Simulation summary

* HfNb3C4 [P-3m1], (01-12) surface: r2SCAN meta-GGA surface energy 2.4 J/m²
* MgCd2Sb6 [No. 98]: HSE06 hybrid DFT calculated band gap 0.5 eV
* α-Al2O3 [No. 167], temperature: 300, grain: 20: r2SCAN meta-GGA lattice thermal conductivity in its best direction at 300 K by the Boltzmann equation in r2SCAN 38.73 W/(m K), mean lattice thermal conductivity with one isotope of each element at 300 K by the Boltzmann equation in r2SCAN 36.50 W/(m K), share of the heat-carrying phonons' scattering that is by four-phonon collisions at 300 K by the Boltzmann equation in r2SCAN 3.1 %, free path beyond which half of the heat is carried at 300 K by the Boltzmann equation in r2SCAN 51.3 nm, lattice thermal conductivity along a at 300 K by the Boltzmann equation in r2SCAN 35.30 W/(m K), lattice thermal conductivity along b at 300 K by the Boltzmann equation in r2SCAN 35.30 W/(m K) [observed: thermal conductivity 0.3 W/(cm K) (corundum, in the basal plane, 298 K)]
* BiTeSe3 [No. 11], (10-2) facet: r²SCAN+rVV10 (remark: perhaps lowered by a distortion) surface energy 0.1 J/m²
* K8Ag4InAl3As8 [No. 16], temperature: 300: Boltzmann equation in r²SCAN+rVV10 mean lattice thermal conductivity in r2SCAN with dispersion forces at 300 K 0.79 W/(m K), lattice thermal conductivity in its worst direction at 300 K by the Boltzmann equation in r2SCAN 0.57 W/(m K), ratio of the best direction's lattice thermal conductivity to the worst's at 300 K by the Boltzmann equation in r2SCAN 1.85, mean width of the phonons, as a share of their frequency, at 300 K by the Boltzmann equation in r2SCAN 6.60 %, share of the lattice thermal conductivity that is tunnelling between modes at 300 K by the Boltzmann equation in r2SCAN 25.00 %
* NiTeS [No. 62]: r2SCAN meta-GGA root-mean-square Fermi velocity 3.34 10⁵ m/s, plasma frequency along a 2.25 eV, plasma frequency along b 3.59 eV, plasma frequency along c 2.55 eV
* ScSiSe3 [No. 148]: HSE06 hybrid DFT calculated band gap 2.0 eV
* PtAs2 [Pa-3], temperature: 600, bands: hse06, doping: 21: r²SCAN's bands fitted to HSE06's (with spin-orbit coupling) band gap of the bands used, in HSE06 with spin-orbit coupling, negative for an overlap 0.72 eV
* ThCr2Si2-type ScCo2Si2: DFT (PBEsol) shear modulus 98 GPa, Young's modulus 247 GPa
* VReN4H4 [No. 51]: r²SCAN+rVV10 formation energy -0.6 eV per atom
* Rb2As3 [No. 70]: HSE06 hybrid DFT calculated least direct gap 1.32 eV, density 3.60 g/cm³
* HfCoAl2 [No. 63]: r2SCAN meta-GGA density 7.93 g/cm³, energy above competing phases 20 meV/atom, cohesive energy 5.08 eV/atom, states at Fermi level 0.45 per eV per atom
* NaGdTiMoO6 [No. 4]: r²SCAN+U, with HSE06's ε∞ static dielectric constant 39
* NiIrO4 [No. 13]: r2SCAN meta-GGA net magnetic moment 0.1 μB per atom
* Ca3Al4 [No. 71]: r2SCAN meta-GGA ratio of the second-greatest to the greatest of the three principal plasma energies 0.59, share of sunlight that a flat surface absorbs 38 %, plasmonic quality −ε1/ε2 at 1064 nm 0.00, reflectance at 1064 nm 61 %, contrast of the reflectance between polarisations at 1064 nm 37 points
* PbHfV2O8 [No. 14]: r²SCAN+U bulk modulus 112 GPa
* TiCr2SiB4 [No. 47]: r2SCAN meta-GGA density 5.26 g/cm³, energy above competing phases 67 meV/atom, cohesive energy 5.69 eV/atom, states at Fermi level 0.20 per eV per atom
* ZnAlNOF6 [No. 74]: BSE on r²SCAN linear dichroism of the N K edge 25.58 Mb, depth of the N K edge's first peak under the conduction band by the Bethe-Salpeter equation 7.4 eV
* Li2HgSnTe4 [No. 121], temperature: 600, bands: hse06, carriers: electrons, doping: 19: AMSET without the carriers' screening of phonons (r²SCAN's bands fitted to HSE06's, with spin-orbit coupling) mobility of electrons at 600 K by AMSET 71 cm²/(V s), mobility of electrons at 600 K by AMSET along the second-best axis 72 cm²/(V s), share of polar phonons in the pure crystal's scattering of electrons at 600 K 94 %, rate at which polar phonons scatter electrons in the pure crystal at 600 K 109.5 per ps, mobility with 10¹⁹ electrons per cm³ at 600 K by AMSET 63 cm²/(V s), conductivity with 10¹⁹ electrons per cm³ at 600 K by AMSET 101 S/cm
* Rb8AuIn11 [P63/m]: r2SCAN meta-GGA shear modulus 8 GPa, Young's modulus 21 GPa
* SnAs2 [Pnnm], (101) surface: r2SCAN meta-GGA work function 4.8 eV
* TaVIr2Ge2 [No. 122]: r2SCAN meta-GGA volume 17 Å³ per atom
* Li8TaNb7O24 [No. 146]: r²SCAN with the gap of HSE06, with independent particles highest principal long-wave refractive index 2.19, energy of the single oscillator that stands for its dispersion 8.0 eV
* MnCrVO6 [P-1]: r²SCAN+U density 4.15 g/cm³, energy above competing phases 43 meV/atom
* BaSrHgSn [Amm2]: r2SCAN meta-GGA net magnetic moment 0.0 μB per atom
* MgCrRhS4 [No. 74], (211) facet: r2SCAN meta-GGA (remark: may be polar) surface energy 1.0 J/m²
* KLaP2S6 [No. 14]: r²SCAN+rVV10 with independent particles and HSE06's gap Abbe number 18.0
* strontianite (SrCO3): r2SCAN meta-GGA formation energy -2.5 eV per atom [observed: formation enthalpy -291.4 kcal/mol (strontianite)]
* Pd3SnO8 [No. 14], temperature: 900, bands: hse06, carriers: electrons, doping: 19: strained cells' stresses (r²SCAN) longitudinal modulus, as AMSET was given it 324 GPa
* Ba3MgTe2S3 [No. 176], (12-30) facet: r2SCAN meta-GGA surface energy 0.3 J/m²
* Li2In3Si2Sb [No. 44]: r2SCAN meta-GGA shear modulus 36 GPa, Young's modulus 87 GPa
* LiInGa2 [No. 123]: r2SCAN meta-GGA net magnetic moment 0.0 μB per atom